Calculated properties

When M'-type lutetium orthotantalate is calculated with DFT (PBEsol), the Ta-site bond length averaged over the 4 nearest neighbours is 1.923 Å.